Calculated properties

Q: What does optB88-vdW//r2SCAN+rVV10 give for the reaction AlMe2(OiPr) → AlC4H10O* + CH3* (AlMe2(OiPr) = isopropoxodimethylaluminium) at a full inhibitor layer of aniline (bound by aniline → C6H6N* + ½ H2; 2.0 per nm²), less one molecule per cell, on bare W(110) (1.48 nm² cell) (remark: not checked against measurements; from a constrained structure, not a true saddle)?
A: The transition-state energy (relative to the separated reactants) is -2.49 eV and the shift of the transition-state energy by the inhibitor (inhibited less uninhibited surface, each at its best site) is 0.05 eV.

Task: estimate the HSE06-D3(BJ)//r2SCAN+rVV10 result for the reaction [C2F3O2]* + Ru(tmm)(CO)3 → [C2F3O2]Ru(tmm)(CO)2* + CO (Ru(tmm)(CO)3 = tricarbonyl(trimethylenemethane)ruthenium) at a full inhibitor layer of CF3COOH (bound by CF3COOH + OH* → C2O2F3* + H2O; 3.4 per nm²), less one molecule per cell, on amorphous SiO$_2$ with 4.1×10¹⁴ OH/cm² (1.45 nm² cell) (remark: not checked against measurements; an unconfirmed saddle; one patch of a glass that a learned potential made; the slab has a lower form).
Answer: transition-state energy (relative to the separated reactants) 1.23 eV and activation barrier (from the adsorbed state) 1.82 eV